Simulation summary

According to PBEsol, Al3Ru5Ti2 [P2/m, #10] has a wavenumber of the lowest-lying optical phonon at the Brillouin zone centre (negative if imaginary) of 136.0 cm-1. According to MACE-MPA-0 (machine-learned potential), Al4Mn [I4/m, #87] has a wavenumber of the lowest-lying optical phonon at the Brillouin zone centre (negative if imaginary) of 185.5 cm-1. At the PBEsol level, CuFeZr3 [C2/m, #12] shows a wavenumber of the lowest-lying optical phonon at the Brillouin zone centre (negative if imaginary) of 62.87 cm-1. At the PET-OMat-S (machine-learned potential) level, ScYRb2S4 [P-3m1, #164] shows a wavenumber of the lowest-lying optical phonon at the Brillouin zone centre (negative if imaginary) of 49.13 cm-1. According to PET-MAD-S 1.6 (machine-learned potential), Cs2Te3 [Immm, #71] has a wavenumber of the lowest-lying optical phonon at the Brillouin zone centre (negative if imaginary) of -37.06 cm-1. According to PBEsol, Nb2W2Mo [Fmm2] has a wavenumber of the lowest-lying optical phonon at the Brillouin zone centre (negative if imaginary) of 80.74 cm-1. At the r2SCAN level, NiZr4S8 [C2/m, #12] shows a wavenumber of the lowest-lying optical phonon at the Brillouin zone centre (negative if imaginary) of 28.92 cm-1. At the MACE-MPA-0 (machine-learned potential) level, CrTa8 [I4/mmm, #139] shows a wavenumber of the lowest-lying optical phonon at the Brillouin zone centre (negative if imaginary) of 71.18 cm-1. At the PBEsol level, Zn6Ir3Mg2 [C2/m, #12] shows a wavenumber of the lowest-lying optical phonon at the Brillouin zone centre (negative if imaginary) of 57.47 cm-1. At the PBEsol level, SrCaAuAl [Amm2] shows a wavenumber of the lowest-lying optical phonon at the Brillouin zone centre (negative if imaginary) of 81.54 cm-1. At the PET-OMat-S (machine-learned potential) level, CuPt2Mo [P4/mmm, #123] shows a wavenumber of the lowest-lying optical phonon at the Brillouin zone centre (negative if imaginary) of 91.77 cm-1. At the PET-OMat-S+D3(BJ) (machine-learned potential) level, AlPS4 [C2/m] shows a wavenumber of the lowest-lying optical phonon at the Brillouin zone centre (negative if imaginary) of 79.92 cm-1. According to PET-OMat-S (machine-learned potential), AgCoZr4 [P4/mmm, #123] has a wavenumber of the lowest-lying optical phonon at the Brillouin zone centre (negative if imaginary) of 59.15 cm-1. According to PBEsol, ZnIrLa [P-6m2, #187] has a wavenumber of the lowest-lying optical phonon at the Brillouin zone centre (negative if imaginary) of 69.41 cm-1. At the MACE-MPA-0 (machine-learned potential) level, Ga5Co4Mn [P4/mmm, #123] shows a wavenumber of the lowest-lying optical phonon at the Brillouin zone centre (negative if imaginary) of 68.46 cm-1. At the PBEsol level, TaRuCoGa [F-43m] shows a wavenumber of the lowest-lying optical phonon at the Brillouin zone centre (negative if imaginary) of 171.8 cm-1.